Calculated properties

O vacancy with added F near the interface of orthorhombic Hf0.5Zr0.5O2(100) on amorphous SiO2, offset 0.3 Å from interface no. 1 toward the interior of the orthorhombic Hf₀.₅Zr₀.₅O₂ by HSE06 hybrid DFT (remark: one site in one model; shallow levels aren't counted) => stable charge across the gap of orthorhombic Hf0.5Zr0.5O2 1 e